1. fergusonite NbLaO4, Lu on the Nb site (Lu(Nb)), 1 out of 4: HSE06 lattice parameter a 7.421 Å, b 11.57 Å, c-axis lattice parameter 5.276 Å, ⟨d⟩ from the doped site to its 4 NNs 2.160 Å, change in cell volume per atom 1.915 %
2. CaLaSe2 (I41/amd): r²SCAN lattice parameter a 6.032 Å, c-axis lattice parameter 12.03 Å, mass density 5.112 g/cm3, mean NN distance 2.958 Å, shortest interatomic distance 2.939 Å
3. La2PdGe2 (C2/m), Ni substituting for Pd, 1 in 6: r²SCAN lattice parameter a 11.14 Å, b 4.403 Å, c-axis lattice parameter 11.31 Å, ⟨d⟩ from the doped site to its 3 NNs 2.463 Å, change in cell volume per atom -0.824 %
4. B4NP2As (Cm): r²SCAN lattice parameter a 5.755 Å, b 3.015 Å, c-axis lattice parameter 10.57 Å
5. Hg2PoTe (P4/mmm), Sn substituting for Po, 1 in 8: r²SCAN lattice parameter a 4.359 Å, c-axis lattice parameter 6.160 Å, ⟨d⟩ from the doped site to its 6 NNs 3.038 Å, change in cell volume per atom -0.556 %
6. SnNi2La2 (#127): r²SCAN lattice parameter a 7.587 Å, c-axis lattice parameter 3.896 Å, mass density 7.610 g/cm3, mean NN distance 2.784 Å, La–neighbour distance averaged over the 6 closest atoms 2.985 Å
7. Mo5Ta2C3N4 (#187), B on the C site (B(C)) (next to 3 Mo and 3 Ta), B doping level: 11.1%: r²SCAN lattice parameter a 2.923 Å, c-axis lattice parameter 19.92 Å, ⟨d⟩ from the doped site to its 6 NNs 2.249 Å, change in cell volume per atom 0.438 %
8. Pd2P (#225), Pt on the Pd site (Pt(Pd)), 1 out of 16: r²SCAN lattice parameter a 5.693 Å, ⟨d⟩ from the doped site to its 4 NNs 2.427 Å, change in cell volume per atom 0.116 %
9. Nb3Al4C6 (#166), Mn on the Nb site (Mn(Nb)) (site 2 of 2), 1 out of 12: r²SCAN lattice parameter a 3.259 Å, c-axis lattice parameter 47.73 Å, ⟨d⟩ from the doped site to its 6 NNs 2.274 Å, change in cell volume per atom -0.164 %
10. SiSTe (#2), Sb on the Si site (Sb(Si)), 1 out of 12: rev-vdW-DF2 lattice parameter a 6.736 Å, b 7.443 Å, c-axis lattice parameter 7.665 Å, ⟨d⟩ from the doped site to its 2 NNs 2.619 Å, change in cell volume per atom 0.046 %
11. TaVO4 (#119), Ni on the vanadium site (Ni(V)), 1 out of 5: r²SCAN lattice parameter a 3.894 Å, c-axis lattice parameter 9.628 Å, ⟨d⟩ from the doped site to its 6 NNs 2.073 Å, change in cell volume per atom 0.247 %
12. InNa3Cl6 (#146), Mg on the Na site (Mg(Na)) (site 3 of 3), 1 out of 9: HSE06 lattice parameter a 6.921 Å, c-axis lattice parameter 18.54 Å, ⟨d⟩ from the doped site to its 6 NNs 2.566 Å, change in cell volume per atom 0.760 %
13. ZnCd5Se6 (#1), In on the Cd site (In(Cd)) (site 1 of 5), 1 out of 10: r²SCAN lattice parameter a 4.287 Å, b 7.016 Å, c-axis lattice parameter 11.45 Å, ⟨d⟩ from the doped site to its 4 NNs 2.717 Å, change in cell volume per atom 1.551 %
14. ZnBeTe2 (#156), In on the Zn site (In(Zn)), 1 out of 9: r²SCAN lattice parameter a 4.168 Å, c-axis lattice parameter 6.947 Å, ⟨d⟩ from the doped site to its 4 NNs 2.851 Å, change in cell volume per atom 2.074 %
15. Ni2Co2Fe (#166): r²SCAN lattice parameter a 2.480 Å, c-axis lattice parameter 30.51 Å, mass density 8.921 g/cm3, mean NN distance 2.462 Å, shortest interatomic distance 2.435 Å
16. SnIn8Ca2 (#65), Pb on the In site (Pb(In)) (site 3 of 3), 1 out of 24: r²SCAN lattice parameter a 6.597 Å, b 6.607 Å, c-axis lattice parameter 13.76 Å, ⟨d⟩ from the doped site to its 10 NNs 3.340 Å, change in cell volume per atom 0.572 %
17. La2Au4CuGa3 (P-4m2), Co substituting for Au (site 2 of 3), 1 in 16: PBEsol lattice parameter a 4.417 Å, c-axis lattice parameter 10.17 Å, ⟨d⟩ from the doped site to its 4 NNs 2.410 Å, change in cell volume per atom -1.024 %
18. RhNb (#123), Cu on the Rh site (Cu(Rh)), 1 out of 16: r²SCAN lattice parameter a 2.841 Å, c-axis lattice parameter 3.860 Å, ⟨d⟩ from the doped site to its 12 NNs 2.803 Å, change in cell volume per atom -0.332 %
19. 2H-TaS2 (#194), La on the Ta site (La(Ta)), 1 out of 8: r²SCAN+D3(BJ) lattice parameter a 3.416 Å, c-axis lattice parameter 12.13 Å, ⟨d⟩ from the doped site to its 6 NNs 2.715 Å, change in cell volume per atom 6.227 %
20. Al3Au2PtZr2Hf (#38): r²SCAN lattice parameter a 4.107 Å, b 11.68 Å, c-axis lattice parameter 6.795 Å
21. Pd2TlSe3 (P-3m1): r²SCAN lattice parameter a 7.414 Å
22. B1 PbSe, Hf on the Pb site (Hf(Pb)), Hf doping level: 12.5%: r²SCAN lattice parameter a 6.180 Å, ⟨d⟩ from the doped site to its 6 NNs 2.721 Å, change in cell volume per atom -0.200 %
23. CoHf2Ge2 (#65), Fe on the Co site (Fe(Co)), 1 out of 6: r²SCAN lattice parameter a 9.148 Å, b 9.149 Å, c-axis lattice parameter 3.979 Å, ⟨d⟩ from the doped site to its 4 NNs 2.520 Å, change in cell volume per atom 2.361 %
24. NaH4O2I (#2), Cl on the I site (Cl(I)), 1 out of 6: HSE06 lattice parameter a 5.934 Å, b 7.135 Å, c-axis lattice parameter 7.068 Å, ⟨d⟩ from the doped site to its 4 NNs 2.425 Å, change in cell volume per atom -3.627 %